Simulation summary

Within r²SCAN+rVV10, the orthorhombic BNi3 (210) surface [Pnma, #62] (non-spin-polarized) is found to have a surface energy of 3.18 J m⁻².
the rocksalt CaSe (100) surface [Fm-3m, #225] was studied in r2SCAN, where its surface energy equals 0.45 J m⁻².
The (120) surface of CsCuS4 [P212121] was studied in r2SCAN (remark: perhaps lowered by a distortion), where its surface energy equals 0.27 J m⁻².
the cubic V (310) surface [Im-3m, #229] was studied in r2SCAN, where its surface energy equals 2.67 J m⁻². In the lab, V (bcc, Im-3m) shows a mean surface energy of 2.5 J/m².
the monoclinic FO2V (010) surface [P2/c, #13] was studied in r²SCAN+rVV10, where its surface energy equals 0.21 J m⁻².
The (010) surface of KNa11BiNb3O16 [Cm] was studied in r2SCAN, where its surface energy equals 0.64 J m⁻².
Within r2SCAN, the orthorhombic Al3Pt5 (110) surface [Cmmm, #65] is found to have a surface energy of 1.82 J m⁻².
the monoclinic Cu2O4Sc (011) surface [C2/c, #15] was studied in r²SCAN+U, where its surface energy equals 1.49 J m⁻².
Within r²SCAN+rVV10, the orthorhombic Cs3TaTe4 (111) surface [Pnma, #62] is found to have a surface energy of 0.23 J m⁻².
Within PBEsol, the cubic AlReTi2 (111) surface [Fm-3m, #225] is found to have a surface energy of 2.46 J m⁻².
Within r²SCAN+rVV10, the monoclinic CaO6Sr2W (112) surface is found to have a surface energy of 1.36 J m⁻².
the monoclinic Ag2MgS4Se4Sn3 (100) surface [C2/m, #12] was studied in r2SCAN, where its surface energy equals 0.32 J m⁻².